DFT results

Compound; Symmetry; Method; K_0 [GPa]
Cl2Cs4Se; #65; r2SCAN; 7
DyCoO3; Pnma; r2SCAN+U; 224
K2ZnI4; P21; r2SCAN+rVV10; 12
sodium yttrium oxide; #166; r2SCAN; 90
As3CsPt2; #166; r2SCAN; 28
As2CuFeSr; #66; r2SCAN; 63
Li4IrN2; P63/mmc; r2SCAN; 59
TeS; P3221; r2SCAN+D4; 18
F6MgPd; #201; LDA; 52
Co2O8Pt3; #212; r2SCAN+U; 143
TiRuBeSn; F-43m; r2SCAN; 172
Rb4Re2O9; P1; r2SCAN; 23
Ca2N4Sc3; #166; PBEsol; 93
defect pyrochlore O3TaTl; -; r2SCAN; 149
As2O6Sr; #162; r2SCAN; 126
In2WN4; Fd-3m; r2SCAN; 204